Simulation summary

wurtzite gallium mononitride, Ge dopant on a N site, lowest-energy configuration for each charge state
functional: r2SCAN
remark: not checked against measurements
lowest of the three principal elastic dipole components, charge -1, Fermi level pinned to the VBM (positive = lattice dilation): 22.4 eV
P_2 (principal elastic dipole components ordered P_1 ≤ P_2 ≤ P_3, positive = expansive), q = -1, E_F = E_VBM: 22.4 eV
highest principal component of the elastic dipole tensor, P_max (charge state -1, Fermi level at the valence band maximum, positive for expansion of the host): 26.4 eV